Task: estimate the r2SCAN+rVV10 result for the (01-12) surface of NaAl2GeAs (space group P3m1).
Answer: surface energy σ 0.68 J m-2

Task: estimate the r2SCAN+rVV10 result for the (100) face of CuHg2GaTe4 (space group P-42m).
Answer: surface energy σ 0.47 J m-2